First-principles data

Q: What does ωB97M-V//r2SCAN+rVV10 give for the reaction Mg* + 2 Cl* + CH3SH(g) → Mg vacancy + MgCl(SCH3)(g) + HCl(g) at a top Mg atom (originally bonded to 5 Cl) on MgCl2(10-14) (1.56 nm² cell) (remark: r2SCAN+rVV10 missed its lab check on which materials etch)?
A: The overall reaction energy per atom removed is 4.29 eV.

Q: What does ωB97X-D3(BJ) give for the reactant complex of the gas-phase oxygen transfer TaHCp2 + N2O → TaH(O)Cp2 + N2 (triplet)?
A: The entropy at 298 K and 1 bar relative to the separated reactants is -146.4 J/(mol K), the Ta-N distance (additional bond between the two reactants) is 2.08 Å, the Ta-N Mayer bond order (additional bond between the two reactants) is 0.81, the total Hirshfeld charge on the first reactant's atoms is 0.40 e and the net spin population on the first reactant's atoms is 0.95.

Task: estimate the harmonic transition-state theory on RPBE//rev-vdW-DF2 result for CH3CCH(a) → CH2CCH(a) + H(a) on the Rh(100) facet.
Answer: log10 of the forward rate constant in s⁻¹ (200 °C) 6.0, log10 of the forward rate constant in s⁻¹ (300 °C) 7.1, log10 of the forward rate constant in s⁻¹ (400 °C) 7.9, log10 of the backward rate constant in s⁻¹ (300 °C, per site at unit coverages) 8.3 and log10 of the reaction probability per collision from the gas (300 °C) 0.0

Task: estimate the r²SCAN result for MgZnO2:Mo (Pmc2₁, No. 26) with Mo substituting for 3.12% of the Zn (6.6×10²⁰ cm⁻³) (ordered alloy, periodic array of neutral dopants, at the undoped r2SCAN lattice, site symmetry 1, no spin-orbit coupling) (remark: not checked against measurements; another form is close in energy, and other methods may prefer it).
Answer: calculated mean energy of the majority-spin impurity band in the gap (above the valence band edge) 1.67 eV, calculated bottom of the majority-spin impurity band in the gap (above the valence band edge) 1.56 eV, calculated top of the majority-spin impurity band in the gap (above the valence band edge) 1.77 eV, filling of the majority-spin impurity band in the gap 100 %, share on Mo of the majority-spin impurity band in the gap 77 % and share on Mo's neighbors of the majority-spin impurity band in the gap 16 %

Q: What does r2SCAN+rVV10 give for the etch step (*Si)2(*SiBr)SiBr + Cl2(g) → (*Si)2SiBrCl + *SiBrCl (Cl2 breaking the Si-Si dimer bond) on Si(100)-(2×1):Br with one Br per dimer atom (1.18 nm² cell) (remark: not checked against measurements)?
A: The adsorption energy before reaction (negative if bound) is -0.20 eV and the reaction energy (from the separated reactants to the product) is -0.93 eV.

Q: What does r²SCAN give for Sn on Si's site at the C core of the Lomer edge dislocation in SiC (space group F-43m) (Burgers vector 1/2⟨110⟩, line along ⟨110⟩, glide plane (001), core structure: 5/7 ring, one defect per 12.3 Å of line) (remark: the crystal between the cell's cores is strongly sheared)?
A: The distance from Sn to its nearest atom (in the bulk, charge 0) is 2.09 Å, the Löwdin charge of Sn (in the bulk, charge 0) is 1.09 e and the relaxation volume (in the bulk, charge 0) is 9.6 Å³.

Task: estimate the rev-vdW-DF2 result for the decomposition of Si3H8* to SiH3SiH2SiH2* + H* over silicon-terminated Mo3Si(110) with preadsorbed bromine (7.4 atoms/nm²) (1.35 nm² cell) (remark: this method missed its lab check on clean surfaces' barriers; the layer rearranges into a higher form than its reference, and a lower one may exist; only an estimate, as no saddle converged).
Answer: reverse activation barrier from the separately adsorbed products 0.82 eV and energy of the transition state relative to the gas-phase reactant 0.66 eV

Q: What does r2SCAN with HSE06 band edges give for Se on O's site in rhombohedral YOF (space group R-3m) (in the growth that favours it most, with chemical potentials relative to the elements of 0 eV for Se and -2.71 eV for O) (remark: not checked against measurements)?
A: The formation energy with Fermi level at valence band top (charge +2) is -0.52 eV, the formation energy with Fermi level at valence band top (charge +1) is 1.77 eV, the formation energy with Fermi level at valence band top (charge 0) is 3.41 eV, the formation energy with Fermi level at valence band top (charge -1) is 9.31 eV, the formation energy with Fermi level at valence band top (charge -2) is 15.40 eV and the formation energy with Fermi level at valence band top (charge -3) is 21.80 eV.

Q: What does PBEsol on r2SCAN geometries give for germanium interstitial in amorphous ZrB2 (relaxed from the largest voids, mean over sites) (remark: not checked against measurements; a learned potential made the glass)?
A: The solution energy (against bulk Ge) is 0.64 eV.

Task: estimate the rev-vdW-DF2 result for F_ad on the (111) face of Cu (the most weakly bound atom of an adsorbed layer of 5.9 F atoms/nm² (3 per cell), with the others left on the surface, most stable site).
Answer: largest displacement of a host atom (in the cell, from all its F atoms together) 0.04 Å and strain energy of the host lattice (in the cell, from all its F atoms together) 0.07 eV

Q: What does HSE06 give for near-interfacial V_O (F added) in HfO2/Si(001) (1.1 Å into the amorphous HfO2 from interface 1, the upper (001) face of Si against HfO2) (remark: one site in one model; a metastable level; includes a wider rearrangement of the stack; this method missed its lab check)?
A: The transition level above valence band of Si (0/-1) is 0.27 eV.

Task: estimate the ωB97X-D3(BJ) result for an intermediate of the gas-phase ligand exchange TaI5 + Al(N(CH3)2)3 → Ta(N(CH3)2)I4 + Al(N(CH3)2)2I (singlet, with both the old and the new bonds).
Answer: Ta-I distance (bond that the reaction breaks) 2.85 Å, Ta-I Mayer bond order (bond that the reaction breaks) 0.76, Al-N distance (bond that the reaction breaks) 1.98 Å, Al-N Mayer bond order (bond that the reaction breaks) 0.58, Ta-N distance (bond that the reaction forms) 2.24 Å and Ta-N Mayer bond order (bond that the reaction forms) 0.62

Task: estimate the harmonic transition-state theory on optB88-vdW//rev-vdW-DF2 result for the reaction cyclo[CH(SiH2)CHCHCHCH]* → cyclo[CH(SiH)CHCHCHCH]* + H* on Mo/Si-terminated tetragonal MoSi2(110) (remark: the same calculation in rev-vdW-DF2 missed its lab check on barriers).
Answer: log10 of the forward rate constant in s⁻¹ (200 °C) 10.8, log10 of the forward rate constant in s⁻¹ (300 °C) 11.3, log10 of the forward rate constant in s⁻¹ (400 °C) 11.6 and log10 of the backward rate constant in s⁻¹ (300 °C, per site at unit coverages) 11.2

Q: What does TASK on r2SCAN geometries give for MgZnO2(Pmc21):Ga_Zn 6.25%, 1.3×10²¹ cm⁻³ (ordered alloy, periodic array of neutral dopants, at the undoped r2SCAN lattice, no spin-orbit coupling) (remark: the same calculation in HSE06 missed its lab check)?
A: The calculated change in the band gap on doping (between the host-like band edges) is -0.147 eV.

Q: What does HSE06 give for substitutional tantalum on the hafnium site (Ta_{Hf}) in HfZrO4 (HZO) (space group Pc, #7) (polar orthorhombic phase, Hf and Zr in alternate (001) planes, charge -1, spin 1, about C1 symmetry, nucleus: Hf with 7 O at 2.05 to 2.22 Å, 3.48 Å from the atom with the most spin) (remark: hardly checked against measurements for such a metal; the isotropic part lacks core polarization)?
A: The isotropic ¹⁷⁷Hf hyperfine coupling a is 9.09 MHz and the axial ¹⁷⁷Hf hyperfine coupling b (A∥ = a + 2b) is -0.27 MHz.

Q: What does ωB97M-V//ωB97X-D3(BJ) give for the gas-phase ion-pair formation e⁻ + LaEt3 → LaEt2⁺ + C2H5⁻ + e⁻ (remark: not checked against measurements)?
A: The thermochemical threshold energy at 0 K is 7.59 eV.

Q: What does rev-vdW-DF2 give for an ordered monolayer of the amine C18H39N (R-NH2 → RNH2*, R = octadecyl) on bare RuO2(110) surface (5.1 molecules per nm², 2 per cell) (remark: not checked against measurements; r2SCAN+rVV10's magnetism here may be an artefact)?
A: The work function of the uncoated surface is 5.68 eV.

Q: What does rev-vdW-DF2 give for an ordered monolayer of the alcohol C12H26O (R-OH → RO* + H*, R = dodecyl, H* on a surface anion) on bare tetragonal SrTiO3(001), TiO2-ended (remark: this kind of calculation missed its lab check; at one density or more, protons moved, so the layer isn't quite the equation's product)?
A: The packing density with the lowest energy per molecule (out of 3.3 and 4.95) is 3.30 molecules/nm².

Task: estimate the rev-vdW-DF2 result for Ru(CH2CHCHCH2)(PhEt) adsorbed on Ru(10-15) precovered with 1.2 PhEt per nm² (1.69 nm² cell, PhEt: ethylbenzene) (remark: an adsorbate's ring lies on the surface, and has nearly left its metal).
Answer: net Bader charge on the adsorbate -0.88 e, work function change on adsorption -0.37 eV and highest harmonic wavenumber of the adsorbate 3083 cm-1

Task: estimate the HSE06 on r2SCAN geometries result for an O atom (bonded to 3 In and 1 Zn; 2.63 Å from the defect) at an O vacancy with one H 3.0 Å away (charge -1; as H on metal; the missing O was bonded to 1 In, 1 Ga and 1 Zn; the metals nearest to the vacant site are Zn at 1.6 Å, In at 2.0 Å, Ga at 2.5 Å, Zn at 3.1 Å and Zn at 3.5 Å) in a-InGaZnO4 cooled at a rate of 270 × 10¹² K/s (remark: such values missed their lab check; a learned potential made the glass; it may ionize in a larger cell; metals trap two of the electrons, and in HSE06 such forms are almost never as stable as charge +1; includes a lasting rearrangement of the glass).
Answer: quadrupole coupling C_Q of ¹⁷O 2.43 MHz

Task: estimate the r²SCAN result for Sn substituting for Rh at the Σ3 (111)[1-10] symmetric tilt grain boundary in RhAl with the CsCl structure (substituting on the most open Rh site, one solute atom per 0.61 nm²) (remark: not checked against measurements).
Answer: segregation energy from a substitutional site in bulk RhAl (negative if bound) -2.00 eV

Task: estimate the TASK on r2SCAN geometries result for lanthanum-doped P6₃mc ZnO with 1.39% substitution on the zinc sublattice (5.9×10²⁰ dopant atoms/cm³) (periodic array of neutral dopants, at the undoped r2SCAN lattice, no spin-orbit coupling) (remark: not checked against measurements).
Answer: mean energy of the La f level in the conduction band (above the valence band edge) 5.50 eV, bottom of the La f level in the conduction band (above the valence band edge) 5.03 eV, top of the La f level in the conduction band (above the valence band edge) 5.92 eV, filling of the La f level in the conduction band 0.0 % and share on La of the La f level in the conduction band 79 %

Q: What does HSE06 on r2SCAN geometries give for a Ga atom (bonded to 5 O; to 4 O without the defect; 3.30 Å from the defect) at interstitial H (charge +1; as a hydroxyl; nearest metals Zn at 2.3 Å, Zn at 2.4 Å, Zn at 2.5 Å, Zn at 2.6 Å and In at 2.8 Å) in amorphous In-Ga-Zn oxide (In:Ga:Zn = 1:3:6) (remark: such values missed their lab check; a learned potential made the glass; includes a lasting rearrangement of the glass)?
A: The quadrupole coupling C_Q of ⁷¹Ga is -15.6 MHz.

Task: estimate the harmonic transition-state theory on rev-vdW-DF2 result for the reaction Hf(NH2)CpCl3* + H* → Hf(NH2)CpCl2* + HCl* on Hf/N-terminated HfN(100) (remark: this method missed its lab check on barriers; a reactant or product has no intact minimum).
Answer: log10 of the forward rate constant in s⁻¹ (200 °C, per site at unit coverages) -23.0, log10 of the forward rate constant in s⁻¹ (300 °C, per site at unit coverages) -16.7 and log10 of the forward rate constant in s⁻¹ (400 °C, per site at unit coverages) -12.2

Q: What does r2SCAN+rVV10 give for Re_6/TiO2(110) (rutile, clean surface) (lowest heaped or upright form) (remark: depends on the slab's thickness)?
A: The shortest Re-Re distance within the cluster is 2.33 Å, the shortest distance to a surface O atom is 1.99 Å, the net Bader charge on the cluster is 2.17 e, the net Hirshfeld spin moment on the cluster is 0.6 μB and the adhesion energy against the free cluster frozen in this shape (positive if bound) is 10.28 eV.

Q: What does r2SCAN ΔSCF on r2SCAN+rVV10 geometries give for an N atom (in C4H13N2Si; bonded to 2 C and Si; accepting an H bond from N; one of 2 alike) of the adsorbed product of the step N-H* + SiH(NMe2)3 → N-SiH(NMe2)2* + HNMe2 on TiN(111) with NH adsorbed at 100% of the lattice positions that the next N atoms would occupy (coverage 1.08 per nm²) (remark: its lab check passed, but had no case like this; an idealized termination; the product may have lower forms; the hole is probably overscreened in this small cell)?
A: The core-level N 1s binding energy (from the Fermi level, calibrated to one measured line) is 399.56 eV, the core-level N 1s binding-energy shift (relative to the substrate's own line) is 2.34 eV and the final-state (screening) part of the N 1s shift (relative to the substrate's own line) is 2.24 eV.

Q: What does LDA give for layered hexagonal (held flat) GaN with In on 16.7% of the cation sites (clamped to the wurtzite phase's (0001) plane at +1% biaxial strain, one quasi-random Ga40In8N48 cell) (remark: not checked against measurements)?
A: The energy relative to the wurtzite film is 505.5 meV per formula unit.

Q: What does DD-r2SCAN give for substitutional strontium on the zirconium site (Sr_{Zr}) in monoclinic zirconia (space group P21/c, #14) (net spin 1 μB at charge +1 and 0 μB at charge 0) (remark: the same atoms are lower as another defect; from an extrapolated curve; such barriers missed their lab check, and real ones can be far lower)?
A: The Marcus capture barrier (electron capture at charge +1) is 2.17 eV.

Task: estimate the HSE06 on r2SCAN+rVV10 geometries result for antipolar orthorhombic (Pbca) HfO2 doped with 6.25 cat.% Ca, charge-compensated by oxygen vacancies on 3.12% of the O sites (clamped to the polar phase's (001) plane at 0% biaxial strain, in its own lowest orientation, one quasi-random Hf30Ca2O62 cell) (remark: not checked against measurements).
Answer: calculated band gap (counting any defect levels) 5.28 eV

Q: What does r2SCAN ΔSCF on HSE06+D3(BJ) geometries give for an O atom (bonded to 3 Hf at 2.02 to 2.07 Å; 5.0 Å from the defect's centre; 4.8 Å into the amorphous HfO2 from the other interface) at an O vacancy (charge 0; 4.2 Å into the amorphous HfO2 from the interface) in a stack of amorphous HfO2 on monolayer MoS2 (remark: atoms' shifts narrowly missed their lab check; one small model of the interface)?
A: The core-level O 1s binding-energy shift (relative to the mean line inside the amorphous HfO2 without the defect) is 0.29 eV.

Task: estimate the r2SCAN on r2SCAN+rVV10 geometries result for a surface Mo atom (bonded to O and 10 Mo, and to O of the adsorbate; 1.0 Å below the adsorbate-free surface's top heavy atom) beside reacted Hf(OtBu)4 (split into C12H27HfO3 (on O) and C4H9O (on Mo)) on Mo(110)-(2×1)-O (θ = 1/2, 3-fold hollow sites) (coverage 0.55 per nm²) (remark: other products may be lower).
Answer: Bader charge of Mo (ground state) 0.62 e and Bader charge of Mo (with the core hole, counting its charge) 0.19 e

Q: What does r2SCAN+rVV10 give for an F atom (in F5W; bonded to W; F-W 1.88 Å) of reacted WF6 (split into F5W (on In and O) and F (on In)) on bare bixbyite In2O3(111) (coverage 0.56 per nm²) (remark: other products may be lower)?
A: The height above the adsorbate-free surface's top heavy atom is 2.9 Å.